[DFT (r2SCAN)] LuV2B6 (space group P6/mmm): total magnetic moment per atom = 0.00 μB/atom
[DFT (LDA)] InBi (space group P4/nmm): total magnetic moment per atom = 0.00 μB/atom
[DFT (r2SCAN)] Pt9Pb (space group I4/mmm): total magnetic moment per atom = 0.00 μB/atom
[r²SCAN+rVV10] Ti2Te2Se (space group R-3m): total magnetic moment per atom = 0.00 μB/atom